DFT results

DFT-r2SCAN predicts that Ti4V4N7 (I4/mmm, No. 139) has a formation energy from the elements of -1.57 eV atom⁻¹.
r²SCAN+rVV10 predicts that AgC2Sb (Immm, No. 71) has a formation energy from the elements of 0.31 eV atom⁻¹.
DFT-HSE06 gives Li3CaV3O3H9F23 (P3, No. 143) a magnetization M of 0.00 μ_B/atom.
r²SCAN+rVV10 gives Pd3Hg5Te (Ima2, No. 46) a magnetization M of 0.00 μ_B/atom.